First-principles data

r2SCAN+rVV10 run on rhombohedral CuLi3Cl4 (No. 160), neutral vacancy on the lithium sublattice (site 3 of 3), 32-atom simulation cell, with respect to the elemental phases finished: E_form = 3.26 eV
MS0 run on CaAlSi (I41md) finished: N(E) within ~0.4 eV of E_F = 0.325 states/eV per atom
HSE06 run on cubic SnMgSr2 (No. 225) (remark: doubtful: it includes the strain energy of another functional's geometry) finished: E_f = -0.43 eV atom⁻¹
HSE06 run on hexagonal WSi2 (No. 180), arsenic at the silicon position, dopant: As, 5.56% finished: calculated energy gap between occupied and unoccupied states = 0.000 eV, calculated maximum gap around the Fermi energy = 0.218 eV [measured: WSi2 (hexagonal, P6222): band gap 0.4 eV (film, from temperature dependence of resistivity, resistivity versus temperature)]
AM05 run on orthorhombic TiHfO4 (No. 30), neutral hafnium-on-titanium antisite, 24-atom simulation cell, with respect to the elemental phases (remark: doubtful: it includes the strain energy of another functional's geometry) finished: E_form = -1.20 eV
r2SCAN run on CuCrO2 (Cmcm), neutral Cu vacancy, 32-atom cell (remark: doubtful: the moment doesn't fit the electron count, so bands are partly filled on this k-mesh) finished: total magnetization of the cell = 0.751 Bohr magnetons, maximum local spin moment = 2.555 Bohr magnetons
PBEsol run on Fe5Co4Ni (P4/m), neutral Fe vacancy (next to 8 Co), 30-atom cell, from the pure elements finished: E_form = 1.73 eV
OFR2 run on monoclinic AuPd2(001) slab (No. 15), film thickness 6.9 Å finished: N(E) within ~0.2 eV of E_F = 1.813 states/eV per atom
optB86b-vdW run on La3ScO6 (Amm2), neutral La vacancy (site 2 of 2), 30-atom cell, from the pure elements (remark: doubtful: it includes the strain energy of another functional's geometry) finished: E_form = 13.17 eV
PBEsol run on rhombohedral SrLi4As2(11-20) slab (No. 166), film thickness 4.4 Å finished: calculated smallest direct gap = 0.641 eV
HSE06 run on trigonal Hg3Cd3S5Te (No. 156), gallium at the mercury position (site 3 of 3), 1/9 substitution (remark: doubtful) finished: total magnetization of the cell = 0.000 Bohr magnetons, maximum local spin moment = 0.000 Bohr magnetons
HSE06 run on BaAl2Te4 (P4/nbm) finished: E_f = -1.08 eV atom⁻¹